Q: What does HSE06 (relaxed in HSE06) give for self-trapped holes (a peroxide at charge +2) in amorphous In-Ga-Zn oxide (In:Ga:Zn = 1:4:1) (on atoms within a few Å of an O site at the top of the valence band, originally bonded to Ga at 1.90 Å, Zn at 1.91 Å, Zn at 1.98 Å) (remark: a learned potential made the glass; not checked against measurements, and a related check on crystals missed; one site in one model; includes a lasting rearrangement of the glass)?
A: The effective correlation energy U is -0.34 eV.

Task: estimate the hybrid DFT (HSE06) result for a cobalt interstitial defect (Co_i) in 2H-tungsten diselenide [P6_3/mmc] (remark: a lower state may be missing; this method missed its lab check on levels).
Answer: zero phonon line (hole capture at charge 0) 1.20 eV, relaxation energy (hole capture at charge 0) 0.17 eV, mean phonon energy (hole capture at charge 0) 25 meV, lower bound on the Huang Rhys factor (hole capture at charge 0) 6.6, classical barrier to nonradiative capture (hole capture at charge 0) 1.64 eV and emission peak if radiative (hole capture at charge 0) 1.04 eV

Task: estimate the DFT-PBEsol result for the band of the antisymmetric N-H stretch of weakly hydrogen-bonded NH2 bonded to Si (2 modes per cell) at the reacting site after the step N-MoF5* + N2H4 → N-MoF4(NHNH2)* + HF (earlier: MoF6 binds at N-H and loses F as HF; one surface proton had also moved) on β-Si3N4(0001) with 6.0 NH2 and 6.0 NH per nm² (1.5 nm² cell) (remark: not checked against measurements; the product may have lower forms).
Answer: infrared intensity (per cell, field normal to the surface) 13 km/mol

Q: What does r²SCAN with HSE06 band edges give for a molybdenum interstitial defect (Mo_i) in Pb2ZrTiO6 (PZT 50/50) [R3m] (in the growth that favours it most, with chemical potentials relative to the elements of -1.9 eV for Mo) (remark: a lower state may be missing; not checked against measurements)?
A: The formation energy with Fermi level at valence band top (charge +5) is -5.72 eV, the formation energy with Fermi level at valence band top (charge +4) is -3.98 eV, the formation energy with Fermi level at valence band top (charge +3) is -2.02 eV, the formation energy with Fermi level at valence band top (charge +2) is 0.39 eV, the formation energy with Fermi level at valence band top (charge +1) is 3.07 eV and the formation energy with Fermi level at valence band top (charge 0) is 6.13 eV.

Q: What does transition-state theory on optB88-vdW//r²SCAN+rVV10 give for the reaction O-[C3H7Cl2Si]* + MoO2Cl2 → O-MoOCl2(O[C3H7Cl2Si])* at a full inhibitor layer of trichloro(propyl)silane (bound by Si(nPr)Cl3 + H* → SiC3H7Cl2* + HCl; 2.7 per nm²), less one molecule per cell, on OH-terminated amorphous Al2O3 (7.2 OH nm⁻²) (1.11 nm² cell, gas at 10 Pa) (remark: not checked against measurements; from a constrained structure, not a true saddle; one patch of a glass that a learned potential made; the slab has a lower form; with estimated vibrations)?
A: The log10 of the rate constant of the reaction from the adsorbed state in s⁻¹ (400 °C) is 5.5.

Task: estimate the rev-vdW-DF2 result for the band of the O-H stretch of OH bonded to Si (2 modes per cell) at the reacting site before the step O-H* + Hf(NEtMe)4 → O-Hf(NEtMe)3* + HNEtMe on amorphous SiO2 surface with 4.1 OH groups per nm² (1.5 nm² cell) (remark: one small patch, and a learned potential made the glass).
Answer: mean length of the stretching bonds 0.970 Å

Q: What does DFT-PBEsol give for the band of the Ge-O stretch of OH bonded to Ge (2 modes per cell) at the reacting site before the step O-H* + HfCl4 → O-HfCl3* + HCl on (2×1)-reconstructed Ge(100) surface with each dimer capped by one OH and one H and all OH on the same side of the row (1.3 nm² cell)?
A: The mean length of the stretching bonds is 1.807 Å.

Q: What does ωB97M-V//ωB97X-D3(BJ) give for gaseous MoOCl(NEtMe) (name: chloro(ethylmethylamido)oxomolybdenum) (remark: not checked against measurements)?
A: The anion vertical detachment energy is 1.48 eV.

Task: estimate the r²SCAN with semicore states result for a Zn atom (bonded to 4 O at 1.95 to 2.00 Å) (the lower in coupling of 2 such) in amorphous indium-zinc oxide (1:2 In:Zn) (defect-free, quenched sample 1) (remark: such values missed their lab check; a learned potential made the glass).
Answer: quadrupole coupling C_Q of ⁶⁷Zn -14.3 MHz

Task: estimate the scalar-relativistic LDA result for a pair of neutral Mn and As atoms in vacuum (lowest electronic state found, spin-unrestricted) (remark: unlike r2SCAN's).
Answer: net number of unpaired spins (1 Å apart) 0.00, net number of unpaired spins (1.4 Å apart) 2, net number of unpaired spins (1.5 Å apart) 2, net number of unpaired spins (1.6 Å apart) 2 and net number of unpaired spins (1.8 Å apart) 2

Q: What does CCSD(T)//ωB97X-D3(BJ) give for the protolytic elimination of HF from TaF5 + CH3OH to form Ta(CH3O)F4 in the gas phase (remark: the same calculation in ωB97M-V missed its lab check on transition metals' reaction enthalpies)?
A: The reaction enthalpy at 298 K is 0.9 kJ/mol.

Task: estimate the PBEsol + Boltzmann transport with a constant mean free path result for ZrCu [P21/m] (r2SCAN structure, axes a < b < c) (remark: the same calculation in r2SCAN missed its lab check; the lattice has imaginary phonons at 295 K in one or more functionals; the mean Hall coefficient's sign depends on the scattering that is assumed).
Answer: apparent carrier density from the size of the mean Hall coefficient at 295 K 30.6 ×10²² cm⁻³ and Hall mobility at 295 K per nm of mean free path 0.135 cm²/(V s)